DFT results

- HgGaTeI, neutral Ga-on-Te antisite in a sheet, 36-atom cell: DFT (PBEsol) (remark: doubtful) WF 4.89 eV
- In3Ga2P4Sb (space group Cm), (010) surface, 6.2 Å film: DFT (r2SCAN) CBM depth below vacuum 4.59 eV
- triclinic SrCuW₂O₈ (space group P1̄), La_Sr center, 1 in 4: DFT (r2SCAN) maximum site-projected spin moment 0.603 μB
- rhombohedral CsInBr₃ (space group R3̄), Ge_In center (site 1 of 2), 1 in 6: DFT-LDA (remark: doubtful: it includes the strain energy of another functional's geometry) substitution energy E_sub 0.66 eV